{"compound": "one adsorbed Nb atom on an Ir(100) substrate", "method": "r2SCAN+rVV10", "nearest-neighbour distance to Ir at the saddle point for the most facile hop [Å]": 2.29, "perpendicular height at the transition state for the most favourable hop, referenced to the clean surface's highest atom [Å]": 1.82, "q_Bader(TS), lowest-barrier hop [e]": 1.17, "magnitude of the Hirshfeld atomic spin population N↑ − N↓ of the adatom at the easiest hop's saddle point [μB]": 0.00}